First-principles data

crystal  system  functional  remark  log10[uptake rate on W(110) / uptake rate on Si3N4] at 150 °C  log10[uptake rate on W(110) / uptake rate on Si3N4] at 250 °C  log10[uptake rate on W(110) / uptake rate on Si3N4] at 350 °C
uncovered W(110) vs. NH2/NH-terminated amorphous Si3N4 (4.3 and 4.3 per nm² respectively)  initial uptake of bis(cyclopentadienyl)dihydridomolybdenum with no inhibitor, precursor partial pressure 10 Pa  transition-state theory on rev-vdW-DF2//r2SCAN+rVV10 (no better than guessing on published processes)  this method missed its lab check on sticking probabilities; first steps on ideal surfaces, not a film's selectivity; one patch of a glass that a learned potential made; the slab has a lower form; this approach missed its lab check on selectivity; uptake on W(110) may be too high  21.3  18.3  16.2